* β-Si₃N₄(0001) (6.0 NH₂, 6.0 NH per nm²) after NH₂ → F exchange at 4.0 per nm², one impact of a neutral 25 eV Ar atom, perpendicular impact, aimed 1.43 Å laterally from a F atom lying 0.2 Å beneath the top and 1.64 Å from a H atom 0.8 Å beneath the top, 0 K slab: r²SCAN molecular dynamics (remark: one trajectory, not a mean) greatest recoil energy of any of the slab's N atoms 4.15 eV, greatest recoil energy of any of the slab's H atoms 1.09 eV, greatest recoil energy of any of the slab's F atoms 4.27 eV